[r2SCAN] RuW (Cmmm, No. 65), lattice fixed to that of TaRu: DOS within ~0.2 eV of EF = 0.453 states/eV per atom, average band velocity magnitude at EF = 4.394 10⁵ m/s, Drude plasma energy ħω_p averaged over directions = 4.199 eV, orientation-averaged ρλ product = 15.08 10⁻¹⁶ Ω m²
[PBEsol] Mo₂PtW (P4₂/mmc, No. 131), lattice fixed to that of TiMo₂Pt: DOS within ~0.2 eV of EF = 0.915 states/eV per atom